DFT results

Compound & Space group & Case & Method & Remark & Result \\
\hline
Al3B2As5 & Imm2 & (100) surface, 7.4 Å film & GAM & - & ionization potential 5.02 eV \\
AgSnBi & F-43m & Au-on-Ag substitution, 12.5% Au substitution & r²SCAN & - & D(E) averaged from about 0.4 eV below to about 0.4 eV above E_F 0.371 states/eV per atom \\
V7Ge & Pm-3 & Sn-on-Ge substitution, 1 in every 4 substituted & AM05 & - & D(E) averaged from about 0.4 eV below to about 0.4 eV above E_F 1.082 states/eV per atom \\
davemaoite (monocalcium silicate) & Pm-3m & Pd-on-Ca substitution, 1 in every 8 substituted & TPSS & - & cell spin magnetic moment 2 Bohr magnetons; largest local magnetic moment (spin contribution) 1.283 Bohr magnetons \\
Y6Ge2BiTe3 & C2/m & - & optB88-vdW & - & D(E) averaged from about 0.4 eV below to about 0.4 eV above E_F 0.247 states/eV per atom \\
Au3In3BiSb2 & P3m1 & Pt-on-Au substitution (next to 4 In and 4 Sb), 1 in every 12 substituted & HSE & doubtful & substitution energy E_sub -1.26 eV \\
Rh6Al2B & Fm-3m & In-on-Al substitution, 1 in every 8 substituted & OFR2 & doubtful: it includes the strain energy of another functional's geometry & substitution energy E_sub 0.84 eV \\
MgAgPdZn & Pmmm & - & GGA-PBEsol & - & bulk modulus K 112 GPa \\
TiMo3Ga2C2 & P3m1 & - & GGA-PBEsol & - & lattice parameter a 3.026 Å; cell length c 13.11 Å \\
WSi2C3 & Imm2 & - & r²SCAN & - & lattice parameter a 3.034 Å; b lattice parameter 9.607 Å; cell length c 4.612 Å; volumetric mass density 6.818 g cm⁻³; average nearest-neighbor distance 1.903 Å; minimum distance between any two atoms 1.874 Å \\
fergusonite lutetium orthoniobate & C2/c & Mn-on-Nb substitution, 12.5% Mn substitution & HSE & - & calculated widest DOS gap near the Fermi level E_F 3.331 eV; calculated HOMO-LUMO energy gap ΔE_HL 3.331 eV; cell spin magnetic moment 2 Bohr magnetons; largest local magnetic moment (spin contribution) 1.718 Bohr magnetons \\
La2Co2B3C & P1 & - & r²SCAN & - & alloy formation enthalpy from the Cc parent compounds LaCoC2 and LaCoB2 2.131 meV per atom \\
Ta3TiC4 & I4/mmm & Hf-on-Ti substitution, 1 in every 4 substituted & mBEEF & - & D(E) averaged from about 0.4 eV below to about 0.4 eV above E_F 0.298 states/eV per atom \\
BaPtBi & P63/mmc & - & v2-sregTM & - & D(E) averaged from about 0.4 eV below to about 0.4 eV above E_F 0.764 states/eV per atom \\
CaCuPtGe2 & I-4m2 & neutral Ca vacancy defect, 25-atom host supercell & GGA-PBEsol & - & D(E) averaged from about 0.4 eV below to about 0.4 eV above E_F 0.430 states/eV per atom \\
Bi4Sb2SeTe8 & - & Ge-on-Sb substitution in a sheet, 1 in every 4 substituted & HSE & - & calculated widest DOS gap near the Fermi level E_F 0.941 eV; calculated HOMO-LUMO energy gap ΔE_HL 0.000 eV \\
FeZn2(110) slab & Cmcm & 10.2 Å slab & r²SCAN & doubtful & spin polarisation of the electronic states near the Fermi level -27.36 % \\
Hg2Zn4SSe5 & Cm & - & GGA-PBEsol & - & formation energy from the elements -0.50 eV atom⁻¹ \\
VCdI4 & C2/m & two-dimensional (2D) nanosheet, 1 monolayer & HSE12s & - & calculated energy band gap 2.77 eV \\
ScIrAl2 & - & (001) film, about 14 Å thick (on the ordered crystal's own axes), with Ga for the outermost Al & HSE & - & D(E) averaged from about 0.2 eV below to about 0.2 eV above E_F 0.414 states/eV per atom \\
tetragonal strontium titanium oxide & I4/mcm & Ru-on-Ti substitution, 1 in every 8 substituted & SevenNet-0 (machine-learned potential) & - & substitution energy E_sub 6.85 eV \\
Ba3NbFe2O9 & P-3m1 & neutral Ba vacancy defect (site 1 of 2), 30-atom host supercell & r2SCAN+rVV10 & doubtful: the average over energy may be far from the value at the Fermi level itself, and can even change the other way & D(E) averaged from about 0.4 eV below to about 0.4 eV above E_F 0.189 states/eV per atom; spin polarisation of the electronic states near the Fermi level 15.52 % \\
RuNiSi & - & slab cut parallel to the (001) plane, ~10 Å thick, indexed on the ordered crystal's axes & r²SCAN & - & D(E) averaged from about 0.2 eV below to about 0.2 eV above E_F 0.888 states/eV per atom \\
Sc5Sb4S(001) slab & I4/mmm & 14.2 Å slab & r²SCAN & - & work function 4.03 eV \\
V3SnO8 & P1 & Sb substituting for V (site 3 of 3), 1 in 9 & GGA-PBEsol & doubtful: it relaxed to a cell whose proportions differ from the given one's by over 8% & D(E) averaged from about 0.4 eV below to about 0.4 eV above E_F 0.415 states/eV per atom; spin polarisation of the electronic states near the Fermi level 79.94 %; cell spin magnetic moment 8.999 Bohr magnetons; largest local magnetic moment (spin contribution) 1.049 Bohr magnetons \\
CsRbK4O2Cl2 & P4/m & - & MACE-MPA-0+D3(BJ) (machine-learned potential) & - & formation energy from the elements -1.58 eV atom⁻¹ \\
Al6AsN5 & P31m & - & GGA-PBEsol & - & ε_∞ (isotropic average) 5.885; E_onset (α = 10 μm⁻¹) 3.799 eV; reflectance (589 nm) 20.44 %; optical constant n at 589 nm 2.650; Im(ñ) at 589 nm 0.000; optical constant n at 193 nm 2.780 \\
Sr2MgIn7 & P-4m2 & - & HISS & - & D(E) averaged from about 0.4 eV below to about 0.4 eV above E_F 0.229 states/eV per atom \\
SrPt2Si & P3212 & Ca-on-Sr substitution, 1 in every 9 substituted & mBEEF & doubtful: it includes the strain energy of another functional's geometry & substitution energy E_sub -0.14 eV \\
RuCo3Si4 & P4/mmm & - & MS1 & - & D(E) averaged from about 0.4 eV below to about 0.4 eV above E_F 0.632 states/eV per atom \\
Tl2HgSiTe4 & I-42m & neutral H interstitial, supercell size: 32 atoms, reference: pure elements & MACE-MPA-0 (machine-learned potential) & - & E_form 0.40 eV \\
Mo2SSe3 & Pmc21 & sheet, 1 layer & rVV10 & - & calculated lowest direct bandgap 1.435 eV \\